First-principles data

Task: estimate the DFT (r2SCAN) result for polar orthorhombic (Pca21) HfO2 with Sr on 3.12% of the cation sites and compensating vacancies on 1.56% of the O sites (stress-free, one quasi-random Hf31SrO63 cell) (remark: not checked against measurements).
Answer: lattice constant a 5.259 Å, lattice constant b 5.035 Å and lattice constant c 5.083 Å

Q: What does r2SCAN+rVV10//rev-vdW-DF2 give for Ta(CH3C(CH2)(CH3)N) adsorbed on N-terminated ε-TaN(10-11) (remark: the same calculation in rev-vdW-DF2 missed its lab check)?
A: The formation energy (against Ta(s), CH4(g), NH3(g) and H2(g)) is 2.18 eV.

Task: estimate the ωB97M-V//ωB97X-D3(BJ) result for gaseous NiS (name: nickel monosulfide) (remark: a ground state's spin is unsure).
Answer: S 3p share of the extra electron's orbital in the relaxed anion 72 %, Ni 3d share of the extra electron's orbital in the relaxed anion 23 %, share of the extra electron's orbital in the relaxed anion that lies outside the free atoms' occupied shells 5 % and root-mean-square radius of the extra electron's orbital in the relaxed anion 1.7 Å

Task: estimate the DFT (r2SCAN) result for an O atom (bonded to 1 In and 3 Zn; 3.10 Å from the defect) at interstitial H (charge -1; as H on metal; nearest metals Zn at 1.6 Å, Zn at 1.7 Å, In at 3.3 Å, Zn at 3.4 Å and Zn at 3.4 Å) in InGaZnO4 in a low-density amorphous state at 5.24 g/cm³ (remark: not checked against measurements; a learned potential made the glass; usually not the lowest form at this charge; without the cell's charged background, about 0.2 eV higher per unit of positive charge; with the core hole its sign may differ).
Answer: initial-state O 1s binding-energy shift (relative to its element's mean in the defect-free film) 0.15 eV and initial-state O 1s binding-energy shift (relative to the same atom without the defect) -0.23 eV

Task: estimate the B2GP-PLYP-D3(BJ)//ωB97X-D3(BJ) result for gaseous Mo(C2H4)(CO)3 (name: tricarbonyl(ethylene)molybdenum) (remark: not checked against measurements).
Answer: vertical ionization energy 7.98 eV, adiabatic ionization energy 7.74 eV, vertical electron affinity 1.33 eV, adiabatic electron affinity 1.59 eV and anion vertical detachment energy 1.94 eV

Q: What does DD-PBE0 on HSE06 geometries give for C on O's site next to interstitial F in α-quartz SiO2 (P3221) (charge 0, spin 1/2, about C1 symmetry, nucleus: O with 2 Si at 1.61 to 1.62 Å, 2.79 Å from the atom with the most spin)?
A: The isotropic ¹⁷O hyperfine coupling a is -5.07 MHz, the axial ¹⁷O hyperfine coupling b (A∥ = a + 2b) is -2.80 MHz, the quadrupole coupling eQVzz/h of ¹⁷O is -5.43 MHz and the net spin on the atom (in its Voronoi cell) is 0.016 electrons.

Q: What does LDA on r2SCAN+rVV10 geometries give for a free-standing (111) slab of polar orthorhombic (Pca21) HfO2 with 5 cation layers (polar axis c, in-plane lattice relaxed, with areas as cut, with 1 × (OH⁻ added on the positive face and H⁺ added on the negative face) per 45 Å² cell) (remark: not checked against measurements; sensitive to the arrangement of H)?
A: The vacuum level at the polarization's positive face minus that at its negative face is 0.04 eV.

Task: estimate the DFT (r2SCAN) result for an In atom (bonded to 6 O at 2.10 to 2.31 Å) in amorphous In-Ga-Zn oxide (In:Ga:Zn = 5:1:6) (defect-free, quenched sample 4) (remark: such values missed their lab check, which had only other elements; a learned potential made the glass).
Answer: quadrupole coupling C_Q of ¹¹⁵In 140 MHz and field-gradient asymmetry η 0.66

Q: What does PBE0-D3(BJ)//ωB97X-D3(BJ) give for the gas-phase dissociation BCl(AsH3) → BCl + AsH3 (remark: not checked against measurements; the neutral has a lower form)?
A: The bond dissociation energy at 0 K is 0.09 eV.

Q: What does r2SCAN-D4//ωB97X-D3(BJ) give for the gas-phase dissociative ionization e⁻ + (SiMeCl2)2 → CH3SiCl2SiCl2CH2⁺ (rearranged) + H + 2 e⁻ (parent molecule: 1,1,2,2-tetrachloro-1,2-dimethyldisilane) (remark: not checked against measurements)?
A: The thermochemical threshold energy at 0 K is 10.05 eV.

Q: What does ωB97M(2)//PBE0-D3(BJ) give for the gas-phase reaction W(OH)5 → W(OH)4 + OH (remark: not checked against measurements)?
A: The bond dissociation enthalpy at 298 K is 397.2 kJ/mol.

Q: What does rev-vdW-DF2 give for Ni in place of one W atom 4.4 Å below the W(110) surface (remark: this method missed its lab check on pure metals)?
A: The substitution energy (Ni taken from ferromagnetic solid Ni, W returned to solid W) is 1.07 eV.

Task: estimate the DFT (LDA) result for a perovskite SrTiO3/SrZrO3 (111) superlattice (3 and 1 cation planes in turn, stress-free, space group P-1, pseudocubic axes a ≤ b ≤ c, single domain at 0 K and fixed strain) (remark: the same calculation in r2SCAN+rVV10 missed its lab check; omits the quantum motion that keeps real SrTiO3 non-polar).
Answer: mean static permittivity 159, static permittivity normal to the layers 110, static permittivity along a 155, static permittivity along b 186 and static permittivity along c 134

Q: What does r2SCAN+rVV10 give for the etch step *MoO + *F → MoOF(g) (the Mo is an adatom, and takes F from the terrace) on Mo(110) with 0.9 F per nm² on its terrace (1.12 nm² cell) (remark: not checked against measurements)?
A: The reaction energy (to the adsorbed products, before desorption) is -0.29 eV and the reaction energy (to the adsorbed product in its lowest form found) is -0.43 eV.

Task: estimate the r2SCAN+rVV10 result for polar orthorhombic (Pca21) HfO2 with La on 3.12% of the cation sites, Al on 3.12% of the cation sites and compensating vacancies on 1.56% of the O sites (stress-free, one quasi-random Hf30LaAlO63 cell).
Answer: effective coordination number of La 6.3, mean bond length of La 2.411 Å, effective coordination number of Hf 6.7, mean bond length of Hf 2.128 Å, effective coordination number of Al 4.7 and mean bond length of Al 1.905 Å

Q: What does DFT (r2SCAN) give for an Ir-on-Ga substitution in gallium mononitride (net spin 0 μB at charge +2 and 1 μB at charge +1) (remark: such values missed their lab check)?
A: The emission width at 0 K (electron capture at charge +2) is 0.39 eV.

Task: estimate the LAK + defect scattering theory result for off-center Ar on Nb's site in Nb (Im-3m).
Answer: residual resistivity in the dilute limit 7.22 μΩ cm per at.%

Q: What does a collision-limit estimate on r2SCAN-D4//PBE0-D3(BJ) give for the gas-phase reaction GeHF3 → GeHF2 + F (remark: not checked against measurements)?
A: The log10 of an upper bound on the high-pressure rate constant in s⁻¹ (200 °C) is -39.9, the log10 of an upper bound on the high-pressure rate constant in s⁻¹ (300 °C) is -29.9 and the log10 of an upper bound on the high-pressure rate constant in s⁻¹ (400 °C) is -22.8.

Q: What does RPBE//r2SCAN+rVV10 give for the reaction 2 CH3SO3* → C2H6SO3* + SO3* at a full inhibitor layer of methanesulfonic acid (bound by MeSO3H → CH3SO3* + ½ H2; 5.4 per nm²) on clean copper (111) surface (1.48 nm² cell) (remark: r2SCAN+rVV10 missed its lab check on layers' densities and losses; other bonds change too; the products may lie far above their lowest places)?
A: The reaction energy (to the adsorbed products) is 0.84 eV.

Q: What does PBE0-D3(BJ) on r2SCAN+rVV10 geometries give for the reaction Ge-S + HF → Ge-F + H-S of one molecule with one Ge-S bond in non-crystalline GeS2 (at one 2.14 Å bond picked for a low product, with the attacked Ge bonded to 3 S, and the leaving S to 2 Ge at an angle of 100° to the bond) (remark: a learned potential made the glass; the molecule splits at another bond first; the attacked bond doesn't fully break)?
A: The computed gap of the cell at Γ (in the product) is 3.04 eV.

Q: What does rev-vdW-DF2 give for NH adlayer on Si-terminated NbSi2(10-12) (1.53 nm² cell) (remark: not checked against measurements)?
A: The mean formation energy per adsorbate (0.7 per nm², against NH3(g) and H2(g)) is -1.03 eV.

Q: What does DFT-PBEsol give for Cd at the (10-11)[1-210] symmetric tilt grain boundary in hcp Ti (one solute atom per 0.78 nm²) (remark: only its sign in r2SCAN was checked against measurements; the host has moments that may be an artifact)?
A: The Rice-Wang change in the work of separation per solute atom (negative if embrittling) (solute at its most stable site on either fracture surface) is -0.88 eV.

Q: What does r2SCAN+rVV10 give for HfO2:Sc (Pca2₁, 18.8% cation-site substitution, 4.69% of O sites vacant for charge balance) (stress-free, one quasi-random Hf26Sc6O61 cell) (remark: the polar phase is strongly distorted; a more distorted form of the stress-free polar phase is lower)?
A: The effective coordination number of Sc is 6.2, the mean bond length of Sc is 2.136 Å, the effective coordination number of Hf is 6.5, the mean bond length of Hf is 2.122 Å, the effective coordination number of O is 3.4 and the mean bond length of O is 2.126 Å.

Task: estimate the rev-vdW-DF2 result for the reaction Ru(acac)3* + O* → Ru(acac)2* + CH3C(O)2CHC(CH3)O* on Ru(0001) (acac: acetylacetonate) (remark: this method puts whole depositions too far uphill; an adsorbed state has a lower form, perhaps behind a barrier).
Answer: reaction energy (each species adsorbed separately) -0.74 eV